r²SCAN run on CeMgPd (P-62m, no. 189) finished: PDOS(E_F) of cerium 5d orbitals per eV per atom of Ce = 1.26, PDOS(E_F) of cerium 4f orbitals per eV per atom of Ce = 0.73, PDOS(E_F) of palladium 4d orbitals per eV per atom of Pd = 0.11